amorphous SiO2 surface bearing 4.1 OH groups per nm², trichloro(cyclopentadienyl)hafnium adsorbed on a full inhibitor layer of acetic acid (bound by AcOH + OH* → C2H3O2* + H2O; 3.4 per nm²), less one molecule per cell,, 1.45 nm² cell by transition-state theory on ωB97M-V//r2SCAN+rVV10 (remark: not checked against measurements; one patch of a glass that a learned potential made; the slab has a lower form; with estimated vibrations) -> Ea(molecular desorption, 250 °C) in the Arrhenius rate law 0.98 eV, log10 k_des (k_des in s⁻¹) for desorption of the intact molecule at 150 °C 6.1, log10 k_des (k_des in s⁻¹) for desorption of the intact molecule at 250 °C 8.3, log10 k_des (k_des in s⁻¹) for desorption of the intact molecule at 350 °C 9.8
bare Ru(0001), tetrakis(dimethylamido)titanium adsorbed on a full inhibitor layer of bis(dimethylamino)dimethylsilane (bound by SiMe2(NMe2)2 → SiC6H17N2* + ½ H2; 1.9 per nm²), less one molecule per cell,, 1.57 nm² cell by transition-state theory on r2SCAN+rVV10 (remark: not checked against measurements; it binds more strongly between the inhibitors; rates may be too high at low temperature; with estimated vibrations) -> Ea(molecular desorption, 250 °C) in the Arrhenius rate law 1.08 eV, log10 of the pre-exponential for desorption of the adsorbed molecule without reaction, in s⁻¹, at 250 °C 18.8, log10 k_des (k_des in s⁻¹) for desorption of the intact molecule at 150 °C 5.9, log10 k_des (k_des in s⁻¹) for desorption of the intact molecule at 250 °C 8.4, log10 k_des (k_des in s⁻¹) for desorption of the intact molecule at 350 °C 10.1
clean (110) surface of tungsten, (cyclopentadienyl)trimethoxohafnium adsorbed on a full inhibitor layer of acetylacetone (enol) (bound by Hacac → C5H7O2* + ½ H2; 2.7 per nm²), 1.48 nm² cell by transition-state theory on optB88-vdW//r2SCAN+rVV10 (remark: not checked against measurements; with estimated vibrations) -> Ea(molecular desorption, 250 °C) in the Arrhenius rate law 0.67 eV, log10 k_des (k_des in s⁻¹) for desorption of the intact molecule at 150 °C 10.3, log10 k_des (k_des in s⁻¹) for desorption of the intact molecule at 250 °C 11.9, log10 k_des (k_des in s⁻¹) for desorption of the intact molecule at 350 °C 12.9
amorphous Si3N4 with 4.3 NH2 and 4.3 NH per nm², hexanethiol adsorbed, 1.16 nm² cell by transition-state theory on optB88-vdW//r2SCAN+rVV10 (remark: not checked against measurements; one patch of a glass that a learned potential made; the slab has a lower form) -> Ea(molecular desorption, 250 °C) in the Arrhenius rate law 0.93 eV, log10 k_des (k_des in s⁻¹) for desorption of the intact molecule at 150 °C 6.8, log10 k_des (k_des in s⁻¹) for desorption of the intact molecule at 250 °C 8.9, log10 k_des (k_des in s⁻¹) for desorption of the intact molecule at 350 °C 10.3, log10 k_des (k_des in s⁻¹) for desorption of the intact molecule at 450 °C 11.3
amorphous HfO2 surface bearing 6.7 OH groups per nm², bis(cyclopentadienyl)dimethylhafnium adsorbed on a full inhibitor layer of acetic acid (bound by AcOH + OH* → C2H3O2* + H2O; 6.7 per nm²), less one molecule per cell,, 1.19 nm² cell by transition-state theory on optB88-vdW//r2SCAN+rVV10 (remark: not checked against measurements; one patch of a glass that a learned potential made; with estimated vibrations) -> Ea(molecular desorption, 250 °C) in the Arrhenius rate law 0.81 eV, log10 k_des (k_des in s⁻¹) for desorption of the intact molecule at 150 °C 8.1, log10 k_des (k_des in s⁻¹) for desorption of the intact molecule at 250 °C 10.0, log10 k_des (k_des in s⁻¹) for desorption of the intact molecule at 350 °C 11.2